DFT results

1. orthorhombic Cs<sub>4</sub>Cu<sub>3</sub>Ag [Pmm2], (001) in-plane biaxial strain of +2%: DFT-PBEsol lowest optical phonon at the zone centre (negative if imaginary) 14.97 cm⁻¹
2. Cr3N [P6322], -3% biaxial strain in the (0001) plane: DFT-HSE06 lowest optical phonon at the zone centre (negative if imaginary) 84.47 cm⁻¹
3. trigonal MgScTi [P3m1], same cell size and shape as MgScZr: DFT-r2SCAN lowest optical phonon at the zone centre (negative if imaginary) 90.22 cm⁻¹
4. TiPb [Cmcm]: DFT-r2SCAN lowest optical phonon at the zone centre (negative if imaginary) 35.09 cm⁻¹
5. tetragonal Ta<sub>2</sub>Cu<sub>2</sub>Si<sub>2</sub>AsP [P4mm]: DFT-HSE06 lowest optical phonon at the zone centre (negative if imaginary) 64.28 cm⁻¹
6. RbVBr6 [C2/m]: DFT-r2SCAN lowest optical phonon at the zone centre (negative if imaginary) 29.61 cm⁻¹
7. hawleyite (CdS), (111) in-plane biaxial strain of +2%: DFT-r2SCAN lowest optical phonon at the zone centre (negative if imaginary) 219.2 cm⁻¹, mean lattice thermal conductivity at 300 K 16.72 W/(m K), lattice thermal conductivity across the c axis at 300 K 17.08 W/(m K), lattice thermal conductivity along the c axis at 300 K 15.99 W/(m K), mean lattice thermal conductivity at 300 K with a single isotope of each element 17.57 W/(m K) [experimental value: unstrained CdS (P63mc): thermal conductivity = 20 W/(m K) (300 K, approximate); unstrained CdS (greenockite, P63mc): thermal conductivity = 14 W/(m K) (in the basal plane), thermal conductivity = 16 W/(m K) (along c)]
8. monoclinic AuGeAs<sub>2</sub> [C2/m], under 10 GPa: DFT-HSE06 lowest optical phonon at the zone centre (negative if imaginary) 55.12 cm⁻¹